Calculated properties

## NaMnSi2O6 pyroxene
HLE16 results
maximum local spin moment: 4.080 μB

## orthorhombic barium nickel germanide (BaNiGe) in Pnma, (100) face, 11.7 Å thick
DFT (LDA) results
E_vac − EF: 2.92 eV

## monoclinic Ir-Rh compound Ir7Rh3 in C2/m
DFT-r2SCAN results
D(E) averaged from about 0.2 eV below to about 0.2 eV above EF: 0.986 states/eV per atom

## alpha-Sn in Fd-3m
BLYP results
D(E) averaged from about 0.4 eV below to about 0.4 eV above EF: 0.165 states/eV per atom

## monoclinic palladium silver sulfide (PdAgS4) in P2/c
DFT-r2SCAN results
separation of the closest pair of atoms: 2.054 Å

## Hg3Se2Te in P31m
DFT-r2SCAN results
remark: doubtful
enthalpy of formation: -0.21 eV atom⁻¹

## PtNi2 in I41/amd, (001) surface, 16.5 Å film
DFT-PBEsol results
calculated bandgap energy: 0.00 eV

## cubic calcium manganese fluoride (CaMnF6) in Fm-3m, (001) face, 4.0 Å thick
PBEsol+U results
remark: doubtful: it includes the strain energy of another functional's geometry
surface energy per unit area: 0.42 J/m2

## SrRuGa, (101) film, about 8 Å thick (on the ordered crystal's own axes), with Al for the outermost Ga
DFT-PBEsol results
E_vac − EF: 3.75 eV

## orthorhombic Ca-Hg compound Ca5Hg3 in Fmmm, gallium on the mercury site (9-fold site), 1 in every 12 substituted
BEEF-vdW results
remark: doubtful: it includes the strain energy of another functional's geometry
ΔE_sub: -0.03 eV

## orthorhombic strontium calcium gallium oxide (SrCaGa4O8) in Imm2, neutral fluorine at an interstitial site, supercell size: 28 atoms
DFT (LDA) results
total spin moment ms of the cell: 0.999 μB
maximum local spin moment: 0.686 μB

## triclinic Li12Nb4PO13 in P1
DFT-PBEsol results
remark: doubtful
calculated widest gap in the density of states around EF: 0.891 eV

## monoclinic Ga4BNP4 in Cm
OFR2 results
electron effective mass: 0.33 m_0

## monoclinic yttrium scandium indium nitride (YSc6InN8) in C2/m, neutral indium-on-scandium antisite (site 1 of 3), supercell size: 32 atoms
DD-RSH-CAM results
calculated widest gap in the density of states around EF: 2.013 eV
calculated ε(lowest unoccupied) − ε(highest occupied): 2.013 eV

## tetragonal uranium manganese phosphide (UMn4P2) in P42/mnm
DFT-PBEsol results
lattice constant a: 6.964 Å
lattice parameter c: 3.574 Å
theoretical density: 9.957 g/cm^3
average nearest-neighbour interatomic distance: 2.345 Å
separation of the closest pair of atoms: 2.275 Å

## orthorhombic gallium aluminum sulfide (GaAlS3) in Pnma
DFT-r2SCAN results
enthalpy of formation: -1.06 eV atom⁻¹